Substitutional manganese in elemental silicon (lowest formation energy configuration for each q) was studied in r2SCAN, where its diagonal component of the isotropic elastic dipole tensor, P11 = P22 = P33 (charge state +1, EF at VBM, positive for lattice expansion) equals 1.8 eV.
A vacancy of Ta in Ta [Im-3m] (in the lowest form on its migration path) was studied in RPBE (remark: the same calculation in PBEsol missed its lab check), where its isotropic elastic dipole (positive for lattice expansion) equals -9.4 eV.
Tin incorporated on the aluminum sublattice in CsCl-type nickel monoaluminide was studied in RPBE (remark: not checked against measurements), where its isotropic elastic dipole (positive for lattice expansion) equals 7.5 eV.
Within r2SCAN, manganese incorporated on the zinc sublattice in zinc monoxide (lowest formation energy configuration for each q) (remark: not checked against measurements) is found to have a principal value of the isotropic elastic dipole tensor, P, for q = 0 (positive = expansive) of 2.5 eV.
Within RPBE, vanadium (V, which isn't a vacancy) on Ta's site in rock-salt TaC [Fm-3m] (remark: not checked against measurements) is found to have an isotropic elastic dipole (positive for lattice expansion) of -6.4 eV.
Within PBEsol, vanadium incorporated on the titanium sublattice in titanium(III) nitride (remark: not checked against measurements) is found to have an isotropic elastic dipole (positive for lattice expansion) of -3.2 eV.
Mg on Mo's site in Mo [Im-3m] was studied in RPBE (remark: the same calculation in PBEsol missed its lab check), where its isotropic elastic dipole (positive for lattice expansion) equals 1.7 eV.
Within r2SCAN, silicon incorporated on the indium sublattice in indium monophosphide (lowest formation energy configuration for each q) is found to have a diagonal component of the isotropic elastic dipole tensor, P11 = P22 = P33 (charge state +1, EF at VBM, positive for lattice expansion) of -6.6 eV.
Within HSE06, lead incorporated on the magnesium sublattice in magnesium monoxide (lowest formation energy configuration for each q) (remark: the supercell may bias an open shell's anisotropy; not checked against measurements) is found to have a diagonal component of the isotropic elastic dipole tensor, P11 = P22 = P33 (charge state +1, EF at VBM, positive for lattice expansion) of 16.2 eV.
Al on Cu's site in Cu [Fm-3m] was studied in PBEsol (remark: this method missed its lab check), where its isotropic elastic dipole (positive for lattice expansion) equals 2.8 eV.
Substitutional cadmium in iridium was studied in PBEsol (remark: this method missed its lab check), where its isotropic elastic dipole (positive for lattice expansion) equals 8.9 eV.
Germanium incorporated on the aluminum sublattice in aluminium arsenide (lowest formation energy configuration for each q) was studied in r2SCAN (remark: not checked against measurements), where its diagonal component of the isotropic elastic dipole tensor, P11 = P22 = P33 (charge state +1, EF at VBM, positive for lattice expansion) equals 0.1 eV.
A hafnium interstitial defect in zinc-blende Si0.5Ge0.5 (chemically ordered alloy, most stable configuration on the diffusion path) was studied in HSE06 (remark: not checked against measurements), where its diagonal component of the isotropic elastic dipole tensor, P11 = P22 = P33 (charge state +1, EF at VBM, positive for lattice expansion) equals 8.9 eV.
Mo on Co's site in Co [Fm-3m] was studied in PBEsol (remark: the same calculation in RPBE missed its lab check), where its isotropic elastic dipole (positive for lattice expansion) equals 3.9 eV.
Within RPBE, beryllium incorporated on the nickel sublattice in fluorite-type nickel disilicide (remark: not checked against measurements) is found to have an isotropic elastic dipole (positive for lattice expansion) of 0.8 eV.
Within DD-r2SCAN, substitutional magnesium in germanium (lowest formation energy configuration for each q) is found to have a diagonal component of the isotropic elastic dipole tensor, P11 = P22 = P33 (charge state -2, EF at VBM, positive for lattice expansion) of 5.6 eV.
Within RPBE, substitutional molybdenum in aluminium (remark: the same calculation in PBEsol missed its lab check) is found to have an isotropic elastic dipole (positive for lattice expansion) of -2.5 eV.
Substitutional iron in platinum was studied in RPBE (remark: the same calculation in PBEsol missed its lab check), where its isotropic elastic dipole (positive for lattice expansion) equals -3.6 eV.
Substitutional antimony in elemental rhodium was studied in r2SCAN (remark: the same calculation in PBEsol missed its lab check), where its isotropic elastic dipole (positive for lattice expansion) equals 9.7 eV.
Within r2SCAN, beryllium incorporated on the boron sublattice in cubic boron nitride (lowest formation energy configuration for each q) (remark: not checked against measurements) is found to have a diagonal component of the isotropic elastic dipole tensor, P11 = P22 = P33 (charge state -1, EF at VBM, positive for lattice expansion) of 6.6 eV.
Within RPBE, gold incorporated on the cobalt sublattice in CaF2-type cobalt disilicide (remark: not checked against measurements) is found to have an isotropic elastic dipole (positive for lattice expansion) of 13.3 eV.
Within r2SCAN, Cr on W's site in W [Im-3m] (remark: the same calculation in PBEsol missed its lab check) is found to have an isotropic elastic dipole (positive for lattice expansion) of -7.6 eV.
Cu on Al's site in B2 RuAl [Pm-3m] was studied in PBEsol (remark: not checked against measurements), where its isotropic elastic dipole (positive for lattice expansion) equals -2.1 eV.
A magnesium interstitial defect in gallium monophosphide (lowest-energy state along the hop path) was studied in r2SCAN (remark: not checked against measurements), where its diagonal component of the isotropic elastic dipole tensor, P11 = P22 = P33 (charge state +2, EF at VBM, positive for lattice expansion) equals 11.0 eV.